crystal & space group & case & functional & remark & result \\
\hline
MoAg$_7$ & I4/mmm & - & DFT (r2SCAN) & not the ground state & density of states within about 0.4 eV of the Fermi level 0.357 states/eV per atom; shear modulus (Hill average) 30.76 GPa; Young's modulus (Hill average) 83.70 GPa; highest zone-centre vibration of the computed cell 182.2 cm⁻¹; largest spin moment on one atom 3.214 μB; Poisson's ratio (Hill average) 0.360 \\
NaAgZn$_2$F$_6$ & P4/mmm & - & PET-MAD-S 1.6 (machine-learned potential) & - & volume 12.6 Å³ per atom \\
Ba2PtNiO6 & Fm-3m & - & DFT (PBEsol) & doubtful & formation energy -1.56 eV per atom \\
Ag$_2$CuAl$_3$ & P4/mmm & - & DFT (PBEsol) & - & density of states within about 0.2 eV of the Fermi level 0.369 states/eV per atom \\
MnP-type MoAs & Pnma & - & r2SCAN+SOC & - & density of states within about 0.2 eV of the Fermi level 0.539 states/eV per atom \\
K$_2$InBiCl$_6$ & R3 & - & DFT (LDA) & doubtful: it includes the strain energy of another functional's geometry & formation energy -1.48 eV per atom \\
SiC & P3m1 & +1% uniaxial strain along [1-100] & hybrid DFT (HSE06) & - & mean transverse strain -0.140 % \\
RbGdTe2 & R-3m & - & DFT (r2SCAN) & - & formation energy -1.64 eV per atom \\